* NiAs-type VTe: r2SCAN linear response magnon speed by linear response 56.6 km/s